Calculations on Hf3Zr2N5 in C2/m with PBE yield a mean density of states in a window of roughly ±0.4 eV centred on E_F of 0.316 states/eV per atom.
With PET-MAD-S 1.6 (machine-learned potential), we obtain for Sn2GeSi in R3m a c44 of 23.93 GPa, a ν (Hill average) of 0.285 and a Vickers hardness (empirical model) of 4.078 GPa.
With optB88-vdW, we obtain for a neutral N vacancy in WMoN2 in P63/mmc (32-atom cell) a mean density of states in a window of roughly ±0.4 eV centred on E_F of 0.397 states/eV per atom.
With r²SCAN, we obtain for a neutral In-on-Sc antisite in InScAlN3 in P3m1 (24-atom cell, from the pure elements) a ΔE_f of 4.8 eV.
With LDA, we obtain for BaSrTi2O6 in Fm-3m a theoretical density of 5.791 g/cm³, an avg. NN distance r_NN of 2.116 angstrom, a lattice parameter a of 7.818 angstrom, a mean Sr–neighbor distance (12 nearest neighbors) of 2.764 angstrom and a mean Ba–neighbor distance (12 nearest neighbors) of 2.764 angstrom.
Calculations on Cd3ZnMgO5 in Cm with SevenNet-0 (machine-learned potential) yield a compression modulus of 102 GPa.
With PBE, we obtain for the (10-10) facet of layered hexagonal AlN (5.7 Å slab) an E_vac − E_CBM of 3.2 eV. Measurements on AlN (phase not stated) find an electron affinity of 1.9 eV (clean surface, approximate).
Calculations on Se substituting for Cl in rock-salt NaCl in Fm-3m (1 in 16) with PBE yield a computed largest energy gap near the Fermi level of 3.628 eV and a computed occupied-unoccupied gap of 0.000 eV. In experiments on undoped NaCl (rock salt, Fm-3m), the band gap is 8.75 eV (mostly low-temperature values).